crystal; space group; method; remark; total magnetic moment per atom [μ_B/atom]
potassium hexafluoromolybdate(III); P2_1/c; r2SCAN+U; the magnetic order is undecided; 0.3
magnesium ditelluride; P-42_1m; rev-vdW-DF2; -; 0.0
Y(OH)2F; P21/m; r2SCAN+rVV10; -; 0.0
NiFe2Se3; Pmmn; DFT (PBEsol); -; 0.0
Y2NBr3; C2/m; r2SCAN+D3; -; 0.0
Hf(SeO3)2; P21/c; r2SCAN+rVV10; -; 0.0
RbMnBr3; P63/mmc; r2SCAN+rVV10; -; 0.0
Fe2InO4; P1; r2SCAN+U; -; 0.0